GaInZnO<sub>4</sub> [R3m], Na at an interstitial site
functional: HSE06 hybrid DFT
distance from the Na atom to its nearest neighbour, O (charge +1): 2.16 Å

amorphous SiO2 with 4.1 Si-CH3 per nm², etch step (*O)2Si(CH3)2 + HF(g) + NH3(g) → (*O)2SiF(CH3) + CH4(g) + NH3(g) (HF replacing CH3, with NH3 as the proton's relay), at the Si that starts bonded to O at 1.64, O at 1.65, C at 1.84 and C at 1.85 Å, whose 1.84 Å bond breaks, 1.45 nm² cell
functional: rev-vdW-DF2//r²SCAN+rVV10
remark: not checked against measurements; may include the release of crowding strain; one patch of a glass that a learned potential made; one site of one small amorphous model
reaction energy (from the separated reactants to the separated products): -1.91 eV
reaction energy (from the separated reactants to the adsorbed products, before desorption): -2.30 eV